Calculated properties

compound	symmetry	system	method	result
MnVF6	R-3	-	TASK	density of states within about 0.2 eV of the Fermi level 0.550 states/eV per atom; spin polarisation near the Fermi level 100 %; largest spin moment on one atom 4.510 μB
Y₂Mn₂CSi₂	C2/m	under an applied pressure of 1.5 GPa	optB88-vdW	density of states within about 0.2 eV of the Fermi level 0.628 states/eV per atom; spin polarisation near the Fermi level 15.08 %; largest spin moment on one atom 0.974 μB
Ti₃Ir₂In₃	P6̄2m	-	DFT (r2SCAN)	density of states within about 0.2 eV of the Fermi level 0.340 states/eV per atom
Pt₂CuIn	I4/mmm	-	LDA (VWN)	density of states within about 0.2 eV of the Fermi level 0.281 states/eV per atom; mean Fermi velocity 9.449 10⁵ m/s
InGa₂NSb₂	Cm	-	revTPSS	density of states within about 0.2 eV of the Fermi level 0.153 states/eV per atom
ordered CaIn₀.₅Ga₀.₅As	P4mm	under an applied pressure of 3 GPa	r²SCAN+SOC	density of states within about 0.2 eV of the Fermi level 0.264 states/eV per atom
Au₃SF₂	Immm	+1.6% uniaxial deformation along [100]	PBEsol+D3(BJ)	density of states within about 0.2 eV of the Fermi level 0.252 states/eV per atom
Mg₂HfIn	P4/mmm	-	DFT (PBEsol)	density of states within about 0.2 eV of the Fermi level 0.444 states/eV per atom; mean Fermi velocity 5.053 10⁵ m/s; shear modulus (Hill average) 46.94 GPa; Young's modulus (Hill average) 115.9 GPa; elastic constant C11 117.6 GPa; elastic constant C12 68.54 GPa
Ti₂ZnAl₃	Cmmm	-	hybrid DFT (HSE06)	density of states within about 0.2 eV of the Fermi level 0.340 states/eV per atom
ordered TiS₀.₅Se₁.₅	Pm	+3% uniaxial deformation along [100]	HSE06+D3(BJ)	density of states within about 0.2 eV of the Fermi level 0.115 states/eV per atom; energy relative to the unstrained cell 2.986 meV/atom; uniaxial stress, positive in tension 1.482 GPa
RhAg	Pm3̄m	-	optB88-vdW	density of states within about 0.2 eV of the Fermi level 1.157 states/eV per atom; mean Fermi velocity 3.426 10⁵ m/s; spin polarisation near the Fermi level -65.35 %; largest spin moment on one atom 1.011 μB
ordered Ga₀.₅In₀.₅Se	R3m	-	WC	density of states within about 0.2 eV of the Fermi level 0.096 states/eV per atom